Calculated properties

r2SCAN+rVV10 gives NiS2 in P21/c a closest S–S contact distance of 2.11 Å and a closest Ni–S contact distance of 2.18 Å. r2SCAN+rVV10 gives C16H16Ag2F6N2O6S4 in P-1, #2 a closest C–H contact distance of 1.08 Å, a closest C–F contact distance of 1.34 Å, a closest C–N contact distance of 1.34 Å, a closest O–S contact distance of 1.45 Å, a closest C–S contact distance of 1.78 Å and a closest Ag–N contact distance of 2.23 Å.